Computed values

Formula & Symmetry & Case & Theory & Remark & Result \\
\hline
2×1-reconstructed Si(100) slab with both atoms of every dimer singly H-terminated & - & adsorbed product of the step Si-H* + Hf(NEtMe)4 → Si-NEtMe* + HfH(NEtMe)3, surface coverage 0.85 nm⁻² & r2SCAN on r2SCAN+rVV10 geometries & the product may have lower forms & vacuum level (VL) shift due to the adsorbate, referenced to the adsorbate-free surface -0.30 eV \\
ZrO2:Sr (Pca2₁, 3.12% cation-site substitution, 1.56% of O sites vacant for charge balance) & - & (111) film, biaxial strain ε = 0%, one quasi-random cation arrangement in a Zr31SrO63 cell & PBEsol & not checked against measurements & lattice parameter a 5.266 angstrom; b 5.057 angstrom; lattice constant c 5.093 angstrom \\
vapor-phase GeH3(NH2) splitting into neutral GeH3 and NH2 fragments & - & - & ωB97M-V//ωB97X-D3(BJ) & not checked against measurements & bond dissociation energy D_0 3.52 eV \\
the gas-phase ligand exchange TiF4 + SiH3N(CH3)2 → Ti(N(CH3)2)F3 + SiH3F & - & - & transition-state theory with Eckart tunneling on ωB97M-V//ωB97X-D3(BJ) & not checked against measurements; overstated, as the saddle lies below the reactants & log10(k∞/k_coll) at 100 °C -6.5; log10(k∞/k_coll) at 200 °C -6.4; log10(k∞/k_coll) at 300 °C -6.3; log10(k∞/k_coll) at 400 °C -6.2 \\
HfO2 (hafnium oxide) & Pca2_1 & Ti substitutional on Hf, net magnetization 2 μB (q = +2), 1 μB (q = +1) & DD-r2SCAN & the same atoms are lower as another defect; such values missed their lab check & effective harmonic phonon energy of the q = +2 potential energy curve in the +2/+1 configuration coordinate diagram 26 meV; reorganisation energy λ for q = +1, starting at the q = +2 equilibrium geometry 1.39 eV; Huang-Rhys parameter for charge state +1, from the relaxed geometry of charge state +2 43; effective harmonic phonon energy of the q = +1 potential energy curve in the +2/+1 configuration coordinate diagram 28 meV; emission linewidth at 0 K for electron capture by the +2 charge state 0.53 eV \\
hexafluoroacetylacetone (enol) adsorbed on bare amorphous InGaZnO4 & - & undissociated, 0.86 molecules/nm² & rev-vdW-DF2//r2SCAN+rVV10 & not checked against measurements; one small patch, and a learned potential made the glass; at best metastable, as a reacted form is lower in r2SCAN+rVV10; a bond of the surface opens & ΔE_ads (negative means binding) -1.68 eV \\
Cu–Ge pair (neutral atoms, isolated) & - & lowest-energy state found, zero impact parameter, as a function of c.m. collision energy & scalar-relativistic LDA & not checked against measurements & closest-approach distance at 1 eV 1.639 angstrom; closest-approach distance at 3 eV 1.566 angstrom; closest-approach distance at 10 eV 1.417 angstrom; closest-approach distance at 30 eV 1.222 angstrom; closest-approach distance at 100 eV 0.991 angstrom; closest-approach distance at 300 eV 0.783 angstrom \\
the aqueous cleavage of the Si-O bond of Si(OH)2F-OSi(OH)3 (a cluster model of SiO2) by water (helped by NH4⁺) & - & 3 further explicit waters, etchant at 1 mol/L, associative path & ωB97M-V/SMD//B3LYP-D4 & this method missed its lab check & gas-phase electronic energy component of the Gibbs free energy of activation at 25 °C -49.1 kJ mol⁻¹; implicit solvation term in ΔG‡ (25 °C) 29.8 kJ mol⁻¹; ΔZPE‡ at 25 °C 12.9 kJ mol⁻¹; thermal enthalpy contribution to the Gibbs free energy of activation at 25 °C -9.7 kJ mol⁻¹; -TΔS term in the Gibbs free energy barrier at 25 °C 76.7 kJ mol⁻¹ \\
clean Ru(0001) surface & - & reaction [C2H3O2]* + Ru(chd)(CO)3 → [C2H3O2]Ru(chd)(CO)2* + CO (Ru(chd)(CO)3 = tricarbonyl(1,3-cyclohexadiene)ruthenium) at a full inhibitor layer of acetic acid (bound by AcOH → C2H3O2* + ½ H2; 7.6 per nm²), less one molecule per cell,, 1.57 nm² periodic slab model & optB88-vdW//r2SCAN+rVV10 & not checked against measurements & reaction energy to the adsorbed products, relative to the separated reactants 1.16 eV; overall energy change of reaction from isolated reactants to isolated products 1.36 eV \\
Al3V (vanadium trialuminide) & I4/mmm & vanadium self-interstitial, V-V dumbbell sharing an V lattice site, lowest-energy variant found, D0_22 structure type & RPBE + dilute-defect thermodynamics with r2SCAN vibrations & not checked against measurements & lg cd at thermal equilibrium, 400 °C, stoichiometric material, cd per lattice site -32.2; log10 ceq (per lattice site) at 400 °C, Al-rich by 0.2 at.% -37.8; log10 ceq (per lattice site) at 400 °C, V-rich by 0.2 at.% -27.9 \\
hydroxylated wurtzite ZnO(10-10), with 3.0 terminal OH, 3.0 bridging OH and 3.0 H2O per nm² & - & reaction O-H* + ZrCl4 → O-ZrCl3* + HCl (first ligand exchange), 1.34 nm² simulation cell & r2SCAN+rVV10 & this method missed its lab check on barriers; other bonds change too; the saddle may be that of another motion & forward reaction barrier from the adsorbed state 1.24 eV; ΔE‡ measured from the infinitely separated reactants -1.03 eV; Eb,rev referenced to the adsorbed products 0.08 eV \\
Al3Zr (zirconium trialuminide) & I4/mmm & C interstitial defect, ZrAl3 prototype, tI16 & RPBE & not checked against measurements & formation energy relative to the most stable C site in the extreme Al-rich limit, where a native defect has zero formation energy 0.03 eV; formation energy relative to the most stable C site in the extreme Zr-rich limit, where a native defect has zero formation energy 0.00 eV; ΔEf relative to the most stable C site (midpoint chemical potentials) 0.00 eV \\
the gas-phase reaction Ru(C2H5)Cp(CO) + Si(CH3)(OSiH3)3 → Ru(Si(OSiH3)3)(C2H5)(CH3)Cp(CO) & - & second reactant: a molecular model of a methyl; surface modeled: a low-k organosilicate & PBE0-D3(BJ)//ωB97X-D3(BJ) & not checked against measurements; another of the model's groups binds in the highest saddle, which may lie too low; part of the path wasn't followed, so the barrier may be higher & activation enthalpy ΔH‡ at 298 K for the singlet pathway from isolated reactants 63.3 kJ mol⁻¹ \\
the reaction MoCp(CO)2* → Mo(CO)2* + (Cp)* on Mo(110) precovered with 11.4 O per nm² & - & 1.75 nm² cell & rev-vdW-DF2 & this method missed its lab check on clean surfaces' barriers; the layer has a lower arrangement that the search missed; the barrier may be far too high, as the path may not begin at the reactant's lowest pose; the clean surface's cell may differ in width & TS energy shift, covered minus clean surface, gas-referenced 4.09 eV \\
NiSi (nickel monosilicide) & Pnma & substitutional N (N_Ni) in the off-centre configuration & RPBE + defect scattering theory & not checked against measurements & average residual resistivity per at.% over crystal directions, dilute limit 27.1 μΩ cm per at.% \\
clean W(110) surface & - & inhibitor layer of hexafluoroacetylacetone (enol) (bound by Hhfac → C5HO2F6* + ½ H2), 1.48 nm² supercell, coverage of 0.7 molecules/nm² & r2SCAN+rVV10 & - & fraction of the surface shadowed by the molecules' van der Waals spheres 0.29; maximum opening diameter 7.5 angstrom; mean vertical distance from the surface to the molecules' topmost atoms 4.3 angstrom \\